First-principles data

Formula & Case & Method & Remark & Shortest N-Hf bond length between adsorbate and surface [Å] & Shortest N-O bond length between adsorbate and surface [Å] & Largest adsorption-induced change in N-H bond length [Å] \\
\hline
NH adsorbed on fluorinated monoclinic HfO2(-111), with 18.3 F per nm² & coverage 0.76 per nm², intact & r2SCAN+rVV10 & the surface is metastable, as it has a lower form; a bond of the surface opens & 2.21 & 1.46 & -0.018 \\